## Pt(001) slab, 11.7 Å film
LDA results
DOS near E<sub>F</sub> (about ±0.2 eV): 1.821 states/eV per atom

## CoNi2Si6 (Immm)
r2SCAN results
DOS near E<sub>F</sub> (about ±0.2 eV): 0.138 states/eV per atom

## BaZrGe<sub>2</sub>(100) slab (Pmn2<sub>1</sub>), 5.8 Å film
PBE results
DOS near E<sub>F</sub> (about ±0.2 eV): 0.505 states/eV per atom

## fluorite-type NiSi<sub>2</sub>(111) slab, 6.3 Å film
LDA (VWN) results
DOS near E<sub>F</sub> (about ±0.2 eV): 0.459 states/eV per atom

## 1T-TiSe<sub>2</sub>, isolated sheet, 1 layer
r2SCAN+D3(BJ)-ATM results
DOS near E<sub>F</sub> (about ±0.2 eV): 0.190 states/eV per atom

## FeCoNi<sub>2</sub>(110) slab (Pmm2), 4.1 Å film
r2SCAN results
DOS near E<sub>F</sub> (about ±0.2 eV): 0.826 states/eV per atom
spin polarisation in the vicinity of the Fermi level: -62.37 %
largest local magnetic moment (spin contribution): 3.137 μ_B

## NbCd3, (111) film, about 12 Å thick, with Zn for the outermost Cd
PBE results
DOS near E<sub>F</sub> (about ±0.2 eV): 0.821 states/eV per atom

## Ge<sub>2</sub>SbAuTe<sub>5</sub>(11-20) slab (P3m1), 6.4 Å film
LDA results
DOS near E<sub>F</sub> (about ±0.2 eV): 0.357 states/eV per atom

## WSi<sub>2</sub>, slab cut parallel to the (101) plane, about 9 Å thick
r2SCAN results
DOS near E<sub>F</sub> (about ±0.2 eV): 0.407 states/eV per atom

## HfWN2 (P-6m2), (11-20) surface, 3.7 Å film
PBE results
DOS near E<sub>F</sub> (about ±0.2 eV): 0.558 states/eV per atom

## B2 CoAl(110) slab, 4.0 Å film
PBEsol results
DOS near E<sub>F</sub> (about ±0.2 eV): 1.480 states/eV per atom

## tetragonal LaC<sub>2</sub>
PBE+D3(BJ) results
DOS near E<sub>F</sub> (about ±0.2 eV): 0.336 states/eV per atom
mean carrier speed at the Fermi energy: 7.288 10⁵ m/s